DFT results

| Crystal | Symmetry | System | Theory | Remark | Result |
|---|---|---|---|---|---|
| Cu3Nb2O8 (copper niobium oxide) | P-1, No. 2 | tungsten atom occupying a niobium lattice site, 1-in-4 replacement | r2SCAN | not the ground state | total spin moment per cell 5 Bohr magnetons; largest atomic spin magnetic moment 0.664 Bohr magnetons |
| CdAlSbS(11-20) | R3m, No. 160 | 6.4 Å thin film | N12 | - | CBM depth below vacuum 3.9 eV |
| InSbS | Cm | - | HSE06+D3 | - | calculated minimum vertical band gap 1.609 eV; hole effective mass (harmonic mean over directions) 0.520 m_0 |
| Au2Sn3 intermetallic | R-3c, No. 167 | (10-11) face, 11.7 Å thin film | TM | doubtful: it includes the strain energy of another functional's geometry | surface energy γ 0.6 J/m² |